Relaxed structures from a DFT study of Ta on Si's site at the Si core of the basal 90° Shockley partial in SiC (P63mc)

They can include metastable forms and reference structures, such as a clean host or a free molecule. Learned potentials proposed many of the starting structures, and made any amorphous part.

The defect in the dipole's cell (C448Si447Ta, net moment 1 μB), relaxed in r2SCAN:
896
Lattice="19.5304 -20.1947 -1.4829 17.7455 20.1947 1.5496 0 0 12.3107" pbc="T T T"
C 7.014 -2.981 -0.084
Si 5.338 -2.254 -0.102
C 19.111 -17.968 -0.027
Si 20.907 -17.344 -0.031
C 15.693 -15.425 -0.007
C 20.988 -15.449 -0.008
Si 17.465 -14.802 -0.003
Si 22.779 -14.824 -0.003
C 17.501 -12.908 0.016
C 22.817 -12.917 0.022
Si 15.736 -12.279 0.018
Si 21.043 -12.284 0.022
Si 26.39 -12.311 0.045
C 10.428 -10.421 0.026
C 15.736 -10.399 0.035
C 21.053 -10.388 0.039
C 26.401 -10.391 0.05
Si 13.962 -9.783 0.035
Si 19.272 -9.76 0.041
Si 24.621 -9.744 0.048
C 8.648 -7.956 0.006
Si 10.42 -7.361 0.038
C 31.829 -5.322 0.035
Si 6.937 -4.854 -0.032
Si 28.193 -4.571 0.038
C 33.765 -2.815 0.006
C 28.186 -2.597 0.004
Si 32.005 -2.149 -0.001
C 13.939 -7.904 0.052
C 19.249 -7.863 0.059
C 24.618 -7.824 0.06
C 29.981 -7.827 0.054
Si 15.693 -7.261 0.06
Si 21.02 -7.229 0.063
Si 26.403 -7.175 0.063
C 10.412 -5.511 0.061
C 15.64 -5.377 0.083
C 20.963 -5.337 0.082
C 26.389 -5.249 0.075
Si 12.137 -4.822 0.084
Si 17.386 -4.728 0.087
Si 22.729 -4.686 0.09
C 12.081 -2.936 0.13
C 17.267 -2.835 0.109
C 22.592 -2.794 0.12
Si 15.472 -2.219 0.121
Si 20.767 -2.182 0.114
Si 26.226 -2.047 0.147
C 15.243 -0.334 0.148
C 20.547 -0.301 0.13
Si 18.747 0.326 0.123
Si 10.319 -2.409 0.155
C 25.811 -0.213 0.246
Si 13.418 0.278 0.195
Si 24.024 0.375 0.162
C 9.894 -0.575 0.451
C 8.309 -0.559 1.101
C 4.444 -2.876 1.449
Si 7.891 -2.393 1.442
C 2.938 -0.317 1.415
C 29.664 -0.197 1.367
Si 4.763 0.294 1.367
C 4.941 2.185 1.431
Si 6.779 2.769 1.439
Si 18.25 -17.332 1.514
C 23.66 -15.468 1.532
C 18.332 -15.44 1.532
Si 14.834 -14.78 1.535
Si 20.113 -14.811 1.535
Si 7.768 -7.354 1.538
C 7.781 -5.497 1.521
C 31.019 -2.762 1.54
Si 2.722 -2.213 1.453
Si 34.69 -2.185 1.537
Si 29.23 -2.043 1.518
C 34.898 -0.292 1.508
Si 36.696 0.334 1.511
Si 31.437 0.383 1.46
C 31.595 2.273 1.515
Si 33.366 2.881 1.524
Si 28.168 3.015 1.534
C 6.821 4.679 1.494
C 28.179 4.865 1.549
Si 29.949 5.446 1.547
Si 10.434 10.438 1.544
C 15.805 12.309 1.531
C 21.102 12.282 1.534
Si 17.59 12.931 1.528
Si 22.874 12.885 1.535
Si 12.252 12.972 1.531
C 17.653 14.824 1.508
C 22.912 14.762 1.512
Si 14.116 15.484 1.509
Si 19.443 15.452 1.502
C 19.565 17.349 1.472
Si 17.823 17.996 1.476
C 14.858 -12.896 1.554
C 20.153 -12.911 1.556
C 25.49 -12.941 1.576
Si 13.091 -12.277 1.556
Si 18.384 -12.283 1.558
Si 23.714 -12.292 1.567
C 13.087 -10.41 1.57
C 18.389 -10.394 1.576
C 23.727 -10.385 1.582
Si 11.312 -9.812 1.568
Si 16.612 -9.767 1.578
Si 21.943 -9.752 1.582
Si 27.294 -9.744 1.592
C 11.301 -7.949 1.577
C 16.586 -7.877 1.596
C 21.928 -7.847 1.599
C 27.3 -7.814 1.598
Si 13.052 -7.302 1.593
Si 18.349 -7.243 1.601
Si 23.707 -7.205 1.603
Si 29.087 -7.168 1.589
C 13.016 -5.428 1.619
C 18.29 -5.356 1.621
C 23.664 -5.304 1.619
C 29.101 -5.233 1.578
Si 9.543 -4.92 1.602
Si 14.748 -4.754 1.627
Si 20.046 -4.712 1.626
Si 30.938 -4.659 1.567
Si 25.446 -4.639 1.625
C 19.917 -2.821 1.648
Si 18.11 -2.2 1.65
C 10.506 2.085 1.647
C 15.928 2.203 1.646
C 21.239 2.232 1.635
C 26.43 2.388 1.626
Si 12.298 2.77 1.645
Si 17.69 2.84 1.635
Si 22.98 2.877 1.633
C 12.233 4.673 1.602
C 17.608 4.728 1.607
C 22.916 4.761 1.604
Si 8.627 5.289 1.56
Si 14.017 5.333 1.601
Si 19.373 5.367 1.603
Si 24.662 5.426 1.593
C 8.637 7.222 1.554
C 13.991 7.24 1.577
C 19.337 7.259 1.581
C 24.641 7.297 1.577
C 29.954 7.316 1.564
Si 12.204 7.865 1.568
Si 17.557 7.881 1.576
Si 22.868 7.893 1.578
Si 28.179 7.915 1.566
C 12.209 9.778 1.55
C 17.552 9.771 1.556
C 22.857 9.765 1.562
Si 15.779 10.407 1.551
Si 21.09 10.396 1.555
Si 26.397 10.375 1.566
C 9.558 -3.089 1.665
C 14.645 -2.861 1.657
C 25.347 -2.742 1.662
Si 12.862 -2.261 1.679
Si 23.474 -2.147 1.655
C 17.901 -0.316 1.662
C 23.2 -0.274 1.693
Si 16.091 0.31 1.677
Si 21.4 0.342 1.666
C 12.57 -0.378 1.761
Si 26.638 0.539 1.821
Si 10.7 0.185 1.89
Si 7.493 0.207 2.748
C 5.623 -0.359 2.877
Si 28.838 0.541 2.854
Si 20.906 -17.344 3.047
Si 6.937 -4.855 3.045
C 7.014 -2.981 2.994
Si 5.338 -2.254 2.975
C 32.257 -0.264 3.012
Si 2.081 0.322 2.964
Si 34.05 0.348 3.042
C 7.685 2.106 2.968
C 2.247 2.215 2.986
Si 4.059 2.828 2.979
Si 5.932 5.335 3.034
C 20.295 14.806 3.046
Si 22.075 15.421 3.042
Si 16.79 15.465 3.044
C 16.913 17.362 3.021
C 19.11 -17.969 3.05
C 15.692 -15.426 3.071
C 20.987 -15.449 3.07
Si 17.464 -14.802 3.074
Si 22.779 -14.825 3.075
C 17.501 -12.908 3.094
C 22.817 -12.918 3.1
Si 15.736 -12.279 3.096
Si 21.043 -12.285 3.099
Si 26.39 -12.311 3.122
C 10.428 -10.421 3.104
C 15.736 -10.399 3.113
C 21.053 -10.388 3.117
C 26.401 -10.392 3.128
Si 13.962 -9.783 3.113
Si 19.272 -9.76 3.119
Si 24.621 -9.744 3.125
C 8.648 -7.956 3.083
C 13.939 -7.904 3.13
C 19.249 -7.863 3.136
C 24.617 -7.825 3.138
C 29.978 -7.823 3.129
Si 10.42 -7.361 3.116
Si 15.693 -7.261 3.138
Si 21.02 -7.229 3.14
Si 26.402 -7.173 3.14
C 10.411 -5.511 3.139
C 31.823 -5.318 3.108
Si 28.187 -4.569 3.115
C 33.752 -2.813 3.078
C 28.177 -2.597 3.086
Si 31.985 -2.148 3.068
C 34.213 2.239 3.061
C 29.01 2.393 3.056
Si 9.542 2.693 3.138
Si 30.77 2.939 3.059
C 9.527 4.628 3.117
C 14.93 4.711 3.145
C 20.269 4.739 3.145
C 25.543 4.826 3.133
C 30.814 4.813 3.082
Si 11.318 5.298 3.131
Si 16.704 5.355 3.141
Si 22.026 5.382 3.139
Si 27.3 5.46 3.097
C 11.31 7.222 3.109
C 16.669 7.253 3.118
C 21.994 7.267 3.119
C 27.294 7.321 3.104
Si 9.531 7.867 3.094
Si 14.884 7.873 3.113
Si 20.218 7.884 3.116
Si 25.519 7.907 3.113
C 9.539 9.791 3.083
C 14.884 9.772 3.093
C 20.208 9.767 3.097
C 25.511 9.769 3.106
Si 13.108 10.416 3.087
Si 18.44 10.403 3.091
Si 23.739 10.384 3.098
C 13.134 12.327 3.072
C 18.462 12.299 3.071
C 23.741 12.257 3.079
Si 14.927 12.943 3.068
Si 20.238 12.918 3.069
C 14.988 14.838 3.05
C 15.64 -5.377 3.161
C 20.964 -5.337 3.159
C 26.387 -5.252 3.151
Si 12.137 -4.822 3.161
Si 17.385 -4.728 3.164
Si 22.733 -4.688 3.164
C 12.081 -2.936 3.208
C 17.265 -2.836 3.186
C 22.609 -2.796 3.188
Si 10.319 -2.409 3.233
Si 15.471 -2.219 3.198
Si 20.779 -2.184 3.185
Si 26.226 -2.062 3.194
C 15.241 -0.334 3.225
C 20.554 -0.302 3.198
Si 18.751 0.325 3.196
Si 24.035 0.371 3.242
C 13.238 2.171 3.196
C 18.594 2.217 3.175
C 23.86 2.261 3.176
Si 15.01 2.819 3.179
Si 20.346 2.854 3.169
Si 25.569 2.963 3.163
C 25.829 -0.216 3.328
Si 13.418 0.278 3.273
C 9.894 -0.575 3.529
C 8.309 -0.559 4.178
C 29.629 -0.191 4.437
Si 4.764 0.294 4.444
C 4.444 -2.876 4.527
Si 7.891 -2.393 4.52
Si 2.722 -2.213 4.531
C 2.939 -0.317 4.493
Si 31.419 0.384 4.534
C 4.941 2.185 4.509
Si 6.779 2.769 4.516
C 19.566 17.349 4.55
C 18.019 19.892 4.531
Si 18.249 -17.333 4.592
C 23.66 -15.468 4.61
C 18.331 -15.441 4.61
Si 14.833 -14.781 4.613
Si 20.113 -14.811 4.613
C 14.857 -12.898 4.632
C 20.153 -12.911 4.634
Si 13.09 -12.278 4.634
Si 18.383 -12.283 4.636
Si 23.714 -12.292 4.645
C 13.087 -10.411 4.648
Si 11.312 -9.812 4.646
Si 7.768 -7.354 4.616
C 7.781 -5.497 4.599
Si 30.936 -4.658 4.643
C 31.014 -2.759 4.616
Si 34.688 -2.185 4.609
Si 29.222 -2.044 4.589
C 34.894 -0.291 4.584
Si 36.694 0.334 4.588
C 31.591 2.273 4.592
Si 33.364 2.88 4.601
Si 28.168 3.012 4.614
C 6.821 4.679 4.572
C 28.178 4.862 4.627
Si 8.627 5.289 4.638
Si 29.948 5.444 4.625
C 8.637 7.222 4.632
C 29.954 7.315 4.642
Si 12.204 7.865 4.646
Si 28.179 7.914 4.645
C 12.208 9.778 4.628
C 17.552 9.771 4.634
C 22.857 9.765 4.639
Si 10.433 10.44 4.62
Si 15.779 10.407 4.628
Si 21.09 10.396 4.633
Si 26.397 10.375 4.644
C 15.806 12.308 4.609
C 21.103 12.282 4.612
Si 17.59 12.931 4.606
Si 22.874 12.885 4.613
Si 12.249 12.975 4.607
C 17.654 14.823 4.586
C 22.912 14.762 4.589
Si 14.111 15.485 4.584
Si 19.443 15.452 4.58
Si 17.825 17.996 4.553
C 25.49 -12.941 4.654
C 18.389 -10.394 4.654
C 23.727 -10.385 4.66
Si 16.612 -9.767 4.655
Si 21.943 -9.752 4.66
Si 27.294 -9.744 4.67
C 11.301 -7.95 4.655
C 16.586 -7.877 4.674
C 21.928 -7.847 4.677
C 27.3 -7.815 4.675
Si 13.052 -7.302 4.67
Si 18.349 -7.243 4.678
Si 23.706 -7.205 4.68
Si 29.086 -7.168 4.666
C 13.016 -5.428 4.696
C 18.29 -5.356 4.699
C 23.664 -5.305 4.698
C 29.1 -5.234 4.655
Si 9.543 -4.92 4.679
Si 14.748 -4.754 4.704
Si 20.046 -4.712 4.701
Si 25.446 -4.641 4.695
C 9.558 -3.089 4.743
C 14.645 -2.861 4.735
C 19.918 -2.82 4.719
C 25.345 -2.744 4.72
Si 18.111 -2.2 4.724
Si 23.472 -2.148 4.727
C 17.901 -0.316 4.735
Si 21.394 0.341 4.737
C 10.506 2.085 4.725
C 15.928 2.203 4.722
C 21.237 2.232 4.712
C 26.428 2.385 4.706
Si 12.298 2.77 4.723
Si 17.689 2.839 4.71
Si 22.978 2.878 4.708
C 12.234 4.673 4.68
C 17.608 4.728 4.683
C 22.915 4.762 4.681
Si 14.017 5.333 4.678
Si 19.373 5.367 4.678
Si 24.662 5.425 4.671
C 13.991 7.24 4.655
C 19.337 7.259 4.658
C 24.641 7.296 4.655
Si 17.557 7.88 4.654
Si 22.868 7.893 4.655
Si 12.862 -2.261 4.757
C 12.57 -0.378 4.839
C 23.188 -0.275 4.763
Si 16.091 0.31 4.753
Si 26.614 0.537 4.919
Si 10.7 0.185 4.968
Si 7.493 0.207 5.826
C 5.623 -0.359 5.955
Si 2.081 0.322 6.041
Si 28.818 0.536 5.951
C 7.685 2.106 6.046
C 19.11 -17.969 6.127
Si 20.906 -17.344 6.124
C 15.691 -15.427 6.149
C 20.987 -15.449 6.147
Si 6.937 -4.855 6.123
C 7.014 -2.981 6.072
C 33.761 -2.813 6.149
Si 5.338 -2.254 6.053
Si 31.999 -2.149 6.136
C 32.247 -0.262 6.086
Si 34.045 0.349 6.117
C 2.246 2.215 6.063
C 34.211 2.239 6.138
C 29.008 2.387 6.136
Si 4.059 2.828 6.056
Si 30.767 2.935 6.138
Si 5.932 5.335 6.112
C 13.134 12.327 6.147
C 18.462 12.299 6.148
Si 14.927 12.944 6.144
Si 20.238 12.918 6.146
C 14.988 14.839 6.124
C 20.295 14.806 6.124
Si 22.075 15.421 6.12
Si 16.789 15.465 6.12
C 16.911 17.362 6.095
Si 17.464 -14.803 6.152
Si 22.779 -14.824 6.153
C 17.5 -12.909 6.171
C 22.817 -12.918 6.178
Si 15.736 -12.28 6.173
Si 21.043 -12.285 6.177
Si 26.39 -12.311 6.2
C 10.428 -10.422 6.181
C 15.736 -10.399 6.19
C 21.053 -10.388 6.195
C 26.401 -10.391 6.206
Si 13.962 -9.783 6.191
Si 19.272 -9.76 6.196
Si 24.621 -9.744 6.202
C 8.648 -7.956 6.161
C 13.94 -7.904 6.207
C 19.249 -7.863 6.214
C 24.618 -7.825 6.216
C 29.981 -7.828 6.203
Si 10.42 -7.361 6.193
Si 15.693 -7.261 6.215
Si 21.02 -7.229 6.218
Si 26.403 -7.176 6.216
C 10.412 -5.511 6.217
C 15.64 -5.377 6.238
C 20.963 -5.337 6.237
C 26.388 -5.252 6.227
C 31.828 -5.321 6.18
Si 12.137 -4.822 6.239
Si 17.386 -4.728 6.241
Si 22.73 -4.687 6.239
Si 28.191 -4.573 6.192
C 28.184 -2.598 6.17
Si 26.224 -2.057 6.24
Si 9.542 2.693 6.216
Si 20.342 2.856 6.244
Si 25.564 2.961 6.242
C 9.527 4.628 6.195
C 14.93 4.711 6.223
C 20.267 4.741 6.221
C 25.542 4.824 6.213
C 30.812 4.81 6.16
Si 11.318 5.298 6.209
Si 16.704 5.355 6.218
Si 22.023 5.386 6.214
Si 27.3 5.456 6.176
C 11.31 7.222 6.187
C 16.669 7.253 6.196
C 21.992 7.27 6.196
C 27.294 7.318 6.182
Si 9.531 7.867 6.171
Si 14.884 7.873 6.19
Si 20.218 7.885 6.193
Si 25.519 7.907 6.191
C 9.539 9.79 6.159
C 14.884 9.772 6.17
C 20.208 9.768 6.175
C 25.511 9.768 6.184
Si 13.108 10.416 6.164
Si 18.44 10.404 6.169
Si 23.739 10.383 6.176
C 23.741 12.256 6.157
C 12.081 -2.936 6.286
C 17.267 -2.835 6.263
C 22.595 -2.794 6.257
Si 10.319 -2.409 6.311
Si 15.472 -2.219 6.275
Si 20.768 -2.181 6.257
C 15.243 -0.334 6.302
C 20.544 -0.3 6.27
Si 18.746 0.326 6.27
Si 24.003 0.374 6.313
C 13.238 2.171 6.274
C 18.591 2.218 6.251
C 23.852 2.264 6.256
Si 15.011 2.819 6.257
C 25.777 -0.223 6.394
Si 13.418 0.278 6.35
C 9.894 -0.575 6.606
C 8.309 -0.559 7.256
C 29.629 -0.193 7.533
Si 4.763 0.294 7.522
C 4.443 -2.876 7.604
Si 7.891 -2.393 7.597
Si 2.721 -2.213 7.608
C 2.938 -0.317 7.57
Si 31.419 0.384 7.618
C 4.941 2.185 7.586
Si 6.779 2.769 7.594
C 6.821 4.679 7.649
C 19.565 17.349 7.627
Si 17.823 17.996 7.629
C 18.018 19.892 7.607
Si 18.251 -17.333 7.669
C 23.66 -15.468 7.688
C 18.332 -15.441 7.687
Si 14.832 -14.783 7.691
Si 20.113 -14.811 7.69
C 14.856 -12.899 7.709
C 20.153 -12.911 7.712
C 25.49 -12.941 7.732
Si 13.09 -12.278 7.711
Si 18.383 -12.283 7.713
Si 23.714 -12.291 7.723
C 13.087 -10.411 7.725
C 18.389 -10.394 7.731
C 23.727 -10.384 7.738
Si 11.312 -9.812 7.723
Si 16.612 -9.767 7.733
Si 21.942 -9.753 7.737
Si 27.294 -9.744 7.748
C 11.301 -7.95 7.733
Si 7.768 -7.354 7.694
Si 13.052 -7.302 7.748
Si 29.093 -7.176 7.739
C 7.781 -5.497 7.677
C 29.115 -5.248 7.722
Si 30.95 -4.662 7.716
C 25.286 -2.761 7.743
C 31.053 -2.765 7.678
Si 34.688 -2.185 7.686
Si 29.283 -2.054 7.656
C 34.893 -0.291 7.658
Si 36.694 0.334 7.664
C 31.591 2.271 7.671
Si 33.363 2.879 7.679
Si 28.168 3.002 7.695
C 28.177 4.855 7.707
Si 8.627 5.289 7.716
Si 24.659 5.426 7.749
Si 29.946 5.441 7.704
C 8.637 7.222 7.709
C 13.991 7.24 7.732
C 19.337 7.26 7.735
C 24.641 7.297 7.733
C 29.953 7.312 7.72
Si 12.205 7.865 7.724
Si 17.557 7.88 7.731
Si 22.868 7.893 7.732
Si 28.178 7.913 7.722
C 12.209 9.778 7.705
C 17.552 9.771 7.711
C 22.857 9.765 7.717
Si 10.434 10.438 7.696
Si 15.779 10.407 7.706
Si 21.09 10.396 7.711
Si 26.397 10.375 7.722
C 15.805 12.309 7.686
C 21.102 12.282 7.69
Si 17.59 12.931 7.683
Si 22.874 12.885 7.691
Si 12.251 12.973 7.682
C 17.653 14.824 7.663
C 22.912 14.762 7.667
Si 14.114 15.485 7.659
Si 19.443 15.452 7.657
C 16.586 -7.877 7.751
C 21.928 -7.847 7.754
C 27.302 -7.811 7.753
Si 18.349 -7.243 7.756
Si 23.705 -7.209 7.757
C 13.017 -5.427 7.774
C 18.29 -5.355 7.776
C 23.66 -5.307 7.776
Si 9.543 -4.92 7.757
Si 14.748 -4.754 7.782
Si 20.046 -4.711 7.779
Si 25.439 -4.66 7.763
C 9.558 -3.089 7.821
C 14.646 -2.861 7.813
C 19.919 -2.818 7.798
Si 12.863 -2.261 7.834
Si 18.111 -2.199 7.802
Si 23.427 -2.135 7.8
C 17.901 -0.314 7.814
C 23.156 -0.267 7.838
Si 16.092 0.31 7.831
Si 21.372 0.347 7.811
C 10.506 2.085 7.802
C 15.927 2.203 7.8
C 21.227 2.236 7.788
C 26.428 2.377 7.785
Si 12.298 2.77 7.8
Si 17.689 2.84 7.788
Si 22.965 2.891 7.783
C 12.234 4.673 7.758
C 17.608 4.728 7.762
C 22.91 4.769 7.756
Si 14.017 5.332 7.756
Si 19.373 5.368 7.756
C 12.57 -0.378 7.917
Si 10.7 0.185 8.046
Si 26.586 0.517 7.966
Si 7.493 0.207 8.903
C 5.623 -0.359 9.032
C 7.014 -2.981 9.149
Si 5.337 -2.254 9.131
Si 2.08 0.322 9.118
Si 28.815 0.511 9.068
C 7.685 2.106 9.123
C 2.246 2.215 9.141
Si 4.059 2.828 9.134
C 19.111 -17.969 9.205
Si 20.907 -17.344 9.202
C 15.693 -15.426 9.227
C 20.988 -15.449 9.225
Si 17.465 -14.802 9.229
Si 22.779 -14.824 9.23
C 17.501 -12.908 9.249
C 8.648 -7.956 9.239
Si 6.937 -4.855 9.201
C 33.762 -2.814 9.233
C 28.372 -2.659 9.232
Si 32.001 -2.15 9.222
C 32.258 -0.265 9.163
Si 34.05 0.348 9.194
C 34.213 2.239 9.215
C 29.002 2.373 9.217
Si 30.765 2.928 9.217
C 30.81 4.806 9.238
Si 5.932 5.335 9.19
Si 9.531 7.868 9.249
C 9.539 9.792 9.237
C 14.884 9.772 9.248
Si 13.108 10.416 9.241
Si 18.44 10.404 9.247
C 13.133 12.327 9.225
C 18.461 12.299 9.226
C 23.741 12.257 9.235
Si 14.927 12.944 9.221
Si 20.238 12.918 9.224
C 14.987 14.84 9.202
C 20.295 14.807 9.201
Si 22.075 15.421 9.197
Si 16.789 15.465 9.198
C 16.911 17.363 9.174
C 22.817 -12.918 9.255
Si 15.736 -12.28 9.251
Si 21.043 -12.285 9.255
Si 26.39 -12.311 9.278
C 10.428 -10.421 9.258
C 15.736 -10.399 9.267
C 21.053 -10.388 9.272
C 26.402 -10.391 9.283
Si 13.962 -9.783 9.268
Si 19.271 -9.76 9.274
Si 24.623 -9.742 9.28
C 13.94 -7.904 9.285
C 19.249 -7.862 9.292
C 24.621 -7.819 9.294
C 29.98 -7.826 9.284
Si 10.42 -7.361 9.271
Si 15.694 -7.261 9.293
Si 21.019 -7.229 9.296
Si 26.409 -7.17 9.296
C 10.412 -5.511 9.294
C 15.64 -5.377 9.316
C 20.963 -5.336 9.315
C 31.828 -5.319 9.262
C 26.401 -5.221 9.307
Si 12.137 -4.822 9.317
Si 17.386 -4.727 9.32
Si 22.728 -4.688 9.319
Si 28.247 -4.592 9.269
C 17.268 -2.835 9.341
C 22.598 -2.794 9.344
Si 20.766 -2.179 9.341
C 18.59 2.218 9.331
C 23.829 2.289 9.329
Si 9.542 2.693 9.293
Si 15.011 2.819 9.335
Si 20.34 2.857 9.326
Si 25.558 2.955 9.322
C 9.527 4.628 9.273
C 14.931 4.711 9.301
C 20.267 4.741 9.3
C 25.54 4.821 9.288
Si 11.319 5.298 9.287
Si 16.705 5.355 9.296
Si 22.023 5.386 9.295
Si 27.298 5.455 9.253
C 11.31 7.222 9.264
C 16.67 7.253 9.273
C 21.992 7.27 9.275
C 27.293 7.318 9.259
Si 14.884 7.873 9.268
Si 20.218 7.885 9.271
Si 25.519 7.907 9.268
C 20.208 9.768 9.253
C 25.511 9.769 9.261
Si 23.739 10.383 9.254
C 12.081 -2.936 9.364
Si 10.319 -2.409 9.388
Si 15.472 -2.219 9.353
Ta 26.316 -2.039 9.356
C 15.244 -0.334 9.38
C 20.545 -0.297 9.356
Si 13.418 0.278 9.428
Si 18.745 0.326 9.352
Si 23.935 0.415 9.391
C 13.238 2.171 9.352
C 25.676 -0.125 9.476
C 9.895 -0.575 9.684
C 8.309 -0.559 10.334
C 2.938 -0.317 10.648
C 29.671 -0.199 10.618
Si 4.763 0.294 10.6
Si 18.252 -17.332 10.747
C 4.443 -2.876 10.682
Si 7.891 -2.393 10.675
Si 2.721 -2.213 10.686
C 34.897 -0.291 10.737
Si 36.695 0.334 10.742
Si 31.44 0.382 10.7
C 4.941 2.186 10.664
C 31.596 2.271 10.749
Si 6.779 2.769 10.672
C 6.821 4.679 10.727
C 17.652 14.824 10.741
C 22.912 14.762 10.745
Si 14.115 15.485 10.739
Si 19.442 15.452 10.735
C 19.565 17.349 10.705
Si 17.823 17.996 10.708
C 18.017 19.892 10.684
C 23.66 -15.468 10.765
C 18.333 -15.44 10.765
Si 14.834 -14.78 10.769
Si 20.113 -14.811 10.768
C 14.858 -12.897 10.787
C 20.153 -12.911 10.789
C 25.49 -12.941 10.809
Si 13.091 -12.277 10.788
Si 18.384 -12.283 10.791
Si 23.714 -12.291 10.8
C 13.087 -10.41 10.803
C 18.389 -10.394 10.809
C 23.727 -10.383 10.815
Si 11.312 -9.812 10.8
Si 16.612 -9.767 10.81
Si 21.942 -9.752 10.815
Si 27.294 -9.743 10.825
C 11.301 -7.949 10.81
C 16.586 -7.877 10.829
C 21.928 -7.847 10.831
C 27.302 -7.811 10.831
Si 7.768 -7.354 10.771
Si 13.052 -7.302 10.826
Si 18.349 -7.243 10.834
Si 23.706 -7.207 10.836
Si 29.093 -7.174 10.826
C 7.781 -5.497 10.754
C 29.116 -5.246 10.82
Si 9.543 -4.92 10.835
Si 30.952 -4.664 10.805
C 31.058 -2.768 10.787
Si 34.689 -2.185 10.768
Si 29.294 -2.051 10.763
Si 33.367 2.88 10.757
Si 28.167 3.009 10.77
C 12.234 4.673 10.835
C 17.608 4.728 10.84
C 22.911 4.769 10.84
C 28.178 4.861 10.783
Si 8.627 5.289 10.793
Si 14.017 5.333 10.834
Si 19.373 5.368 10.836
Si 24.66 5.426 10.826
Si 29.947 5.443 10.781
C 8.637 7.223 10.787
C 13.991 7.24 10.81
C 19.337 7.26 10.814
C 24.641 7.297 10.81
C 29.954 7.314 10.797
Si 12.205 7.865 10.801
Si 17.557 7.881 10.809
Si 22.868 7.893 10.811
Si 28.179 7.914 10.799
C 12.209 9.778 10.783
C 17.552 9.771 10.789
C 22.857 9.765 10.795
Si 10.434 10.439 10.776
Si 15.779 10.408 10.783
Si 21.09 10.396 10.788
Si 26.397 10.375 10.799
C 15.805 12.309 10.764
C 21.102 12.282 10.767
Si 17.589 12.932 10.761
Si 22.874 12.885 10.768
Si 12.251 12.973 10.762
C 13.017 -5.427 10.851
C 18.29 -5.355 10.854
C 23.66 -5.305 10.852
Si 14.748 -4.754 10.86
Si 20.046 -4.711 10.859
Si 25.438 -4.656 10.868
C 9.558 -3.089 10.898
C 14.646 -2.861 10.891
C 19.919 -2.818 10.88
Si 12.863 -2.261 10.912
Si 18.111 -2.199 10.882
Si 23.425 -2.133 10.897
C 17.902 -0.314 10.895
C 23.163 -0.267 10.933
Si 16.092 0.31 10.91
Si 21.377 0.347 10.905
C 10.506 2.085 10.88
C 15.928 2.203 10.879
C 21.229 2.236 10.87
C 26.43 2.384 10.858
Si 12.298 2.77 10.878
Si 17.689 2.84 10.868
Si 22.967 2.89 10.871
C 25.278 -2.753 10.957
C 12.57 -0.378 10.994
Si 10.7 0.185 11.124
Si 26.638 0.527 11.052
Si 7.493 0.207 11.981
C 5.623 -0.359 12.11
Si 28.843 0.534 12.12
C 32.271 -0.265 12.247
Si 2.081 0.322 12.197
C 7.685 2.106 12.201
C 2.246 2.215 12.219
Si 4.059 2.828 12.211
Si 34.057 0.348 12.275
C 34.215 2.24 12.294
C 29.013 2.391 12.291
Si 30.771 2.937 12.293
C 30.815 4.813 12.315
Si 5.932 5.335 12.267
Si 27.3 5.459 12.329
C 11.31 7.222 12.342
C 27.294 7.321 12.337
Si 9.531 7.868 12.327
Si 14.884 7.873 12.346
Si 20.218 7.885 12.35
Si 25.519 7.907 12.346
C 9.539 9.792 12.315
C 14.884 9.772 12.326
C 20.208 9.768 12.33
C 25.511 9.769 12.339
Si 13.108 10.416 12.32
Si 18.44 10.404 12.325
Si 23.739 10.383 12.331
C 13.133 12.327 12.304
C 18.461 12.299 12.304
C 23.741 12.257 12.312
Si 14.927 12.944 12.3
Si 20.238 12.918 12.302
C 14.987 14.839 12.282
C 20.295 14.807 12.279
Si 22.075 15.421 12.275
Si 16.79 15.465 12.277
C 16.912 17.362 12.253
C 13.238 2.171 12.43
C 18.591 2.218 12.41
C 23.856 2.264 12.406
Si 9.542 2.693 12.371
Si 15.011 2.819 12.413
Si 20.343 2.856 12.406
Si 25.567 2.961 12.397
C 9.527 4.628 12.35
C 14.93 4.711 12.379
C 20.268 4.741 12.379
C 25.543 4.825 12.365
Si 11.318 5.298 12.364
Si 16.704 5.355 12.374
Si 22.024 5.386 12.375
C 16.669 7.253 12.351
C 21.993 7.27 12.354
C 18.018 19.892 13.763
